{"compound": "HfO2", "space_group": "Pca2_1, orthorhombic", "system": "native O interstitial (O(i)), net spin 1 μB at charge +1 and 0 μB at charge 0", "method": "DD-r2SCAN", "remark": "one charge is never the lowest (negative U); such values missed their lab check", "Eem^vert (e⁻ capture, initial q = +1) [eV]": 4.33, "vertical optical transition energy for electron ionization at q = 0 [eV]": 6.87, "E_abs for hole photoemission to the valence band from q = +1 (vertical) [eV]": 2.55}
{"compound": "ordered Hf0.5Zr0.5O2", "space_group": "Pc, monoclinic", "system": "O vacancy complexed with Y at the Zr position (V(O)–Y(Zr)), on the O site with 1 Hf + 2 Zr neighbours at a mean 2.11 Å, net spin 1 μB at charge -2 and 0 μB at charge -3", "method": "DFT-r2SCAN", "remark": "one charge is never the lowest (negative U); the pair isn't bound at some charges; the host also self-traps holes; such energies were too low in their lab check", "vertical emission energy for radiative hole capture at charge state -3 [eV]": 3.59}
{"compound": "monoclinic ZrO2", "space_group": "P2_1/c, monoclinic", "system": "Tc at the Zr position (Tc(Zr)), net spin 2 μB at charge -3 and 1 μB at charge -4, in a metastable form at charge -4", "method": "HISS", "remark": "one charge is never the lowest (negative U); the spin is unsure; a lower electronic state was found; one charge would lose its carrier to a band; the host also self-traps holes; such values missed their lab check", "vertical emission energy for radiative hole capture at charge state -4 [eV]": 4.78}
{"compound": "3C-SiC", "system": "Cu at the Si position (Cu(Si)), net spin 3 μB at charge 0 and 2 μB at charge -1", "method": "DD-r2SCAN", "remark": "the spin is unsure; such values missed their lab check", "Eem^vert (e⁻ capture, initial q = 0) [eV]": 0.81, "vertical optical transition energy for electron ionization at q = -1 [eV]": 1.35, "vertical emission energy for radiative hole capture at charge state -1 [eV]": 1.25, "E_abs for hole photoemission to the valence band from q = 0 (vertical) [eV]": 1.79}